First-principles data

r²SCAN predicts that a dilute Sb impurity in fluorite-type NiSi2 (remark: it replaces Si; with a chemical potential of -0.1 eV for the replaced atom) has a heat of solution ΔH_sol from the pure element of 1.98 eV.

r²SCAN predicts that a dilute Bi impurity in cubic Ta (Im-3m) (remark: it replaces Ta) has a heat of solution ΔH_sol from the pure element of 0.66 eV, an enthalpy of dissolution per solute atom at saturation of 0.66 eV, a volume change of 5.9 Å³ per solute atom and a binding energy Eb of the most strongly bound adjacent solute–vacancy pair of 0.53 eV.

r²SCAN predicts that a dilute Sn impurity in delta-Ni2Si (remark: it replaces Si; with a chemical potential of -1.27 eV for the replaced atom) has a heat of solution ΔH_sol from the pure element of 0.64 eV.

r²SCAN predicts that a dilute Ca impurity in tetragonal V3Au2 (I4/mmm) (remark: it replaces Au; with a chemical potential of -0.21 eV for the replaced atom) has a heat of solution ΔH_sol from the pure element of 0.13 eV.

r²SCAN gives a dilute Ga solute in C54 TiGe2 (Fddd) (remark: it replaces Ge; with a chemical potential of 0.0 eV for the replaced atom) a heat of solution ΔH_sol from the pure element of -0.03 eV.

r²SCAN gives a dilute Si solute in RuO2 (P42/mnm) (remark: it replaces Ru; with a chemical potential of -1.38 eV for the replaced atom) a heat of solution ΔH_sol from the pure element of -5.57 eV.

r²SCAN gives a dilute Mn impurity in face-centered cubic Pd (remark: it replaces Pd) a heat of solution ΔH_sol from the pure element of -1.60 eV, an enthalpy of dissolution per solute atom at saturation of -0.01 eV, a volume change of -0.5 Å³ per solute atom and an impurity magnetic moment of 4.2 Bohr magnetons.

r²SCAN predicts that a dilute Al impurity in tetragonal Mg2Pt (I4/mcm) (remark: it replaces Mg; with a chemical potential of -0.34 eV for the replaced atom) has a heat of solution ΔH_sol from the pure element of -0.46 eV.